Compound  Space group  Method  Formation energy [eV atom⁻¹]
TiNbMn<sub>2</sub>  Fm-3m  DFT-r2SCAN  -0.07
CuSc<sub>2</sub>Se<sub>4</sub>  Fd-3m  DFT-r2SCAN  -1.41
CaIr<sub>4</sub>Si<sub>2</sub>  P4<sub>2</sub>/mnm  DFT-r2SCAN  -0.71
C<sub>30</sub>H<sub>38</sub>N<sub>6</sub>O<sub>2</sub>  P-1  r2SCAN+rVV10  -0.08
CaFe<sub>2</sub>Ga<sub>9</sub>  P6/mmm  DFT-r2SCAN  -0.18
TlCdSnCl<sub>5</sub>  C2/c  r2SCAN+rVV10  -1.22
PrHf3F15  R3m  DFT-r2SCAN  -4.13
TiCoNiGa  F-43m  DFT-r2SCAN  -0.54